DFT results

At the HSE06 level, orthorhombic Zr2Ti3VO2 [Imm2] shows a density of states within about 0.2 eV of the Fermi level of 0.439 states/eV per atom.
At the SevenNet-0 (machine-learned potential) level, orthorhombic ordered Ge0.25Sn0.625Si0.125 [Cmm2] shows a volume of 32.6 Å³ per atom.
At the r²SCAN level, trigonal TiV3In2C2 [P3m1] shows a resistivity from phonons at 300 K (in the basal plane) of 41.01 μΩ cm, a resistivity from phonons at 300 K (along c) of 67.33 μΩ cm, an electron-phonon coupling constant λ of 0.266 and an electrons' mean free path at 300 K of 5.979 nm.
According to WC, SrScAs [P4/nmm] (remark: doubtful: it relaxed to a cell whose proportions differ from the given one's by over 8%) has a formation energy of -1.00 eV per atom.
According to r²SCAN, rhombohedral Cs3PS3 [R3m] (uniaxial strain ∥ [1-100]: +1.5%) has an energy relative to the unstrained cell of 0.334 meV/atom and a uniaxial stress, positive in tension of 0.198 GPa.
According to PET-OMat-S (machine-learned potential), cubic BaSrFe2O6 [Fm-3m] has a bulk modulus of 120 GPa.
According to PBEsol, tetragonal MgAlIn2 [I-4m2] (biaxial ε_∥ = +1.5%, (001) plane) (remark: doubtful) has an energy relative to the unstrained cell of 2.071 meV/atom.
At the HSE06 level, tetragonal Mg3Rh2Cu [P4/mmm] shows a density of states within about 0.2 eV of the Fermi level of 0.263 states/eV per atom.
At the r2SCAN+D4 level, monoclinic Sb2O2Se [P21/m] shows a formation energy of -0.92 eV per atom.
According to rMS-RPBEl, V4NiPd [Cmmm] (-1.5% biaxial strain in the (001) plane) has a density of states within about 0.2 eV of the Fermi level of 0.994 states/eV per atom.
According to PBEsol, cubic HfPtCuIn [F-43m] has a volume of 16.6 Å³ per atom.
At the EAM (force field) level, TaW7 [P4/mmm] shows a bulk modulus of 294 GPa.